Computed values

gaseous tris(dimethylamido)antimony (Sb(NMe2)3), Sb atom (bonded to 3 N), one molecule in free space by r²SCAN+rVV10 => d_min(Sb–N) 2.03 Å, maximum Sb–N bond length 2.05 Å